Calculated properties

Ca5Zn2Ga in I4/mcm, tetragonal / r²SCAN / bulk modulus 32 GPa
AgZrO(PO4) in C2/c, monoclinic / r²SCAN / bulk modulus 95 GPa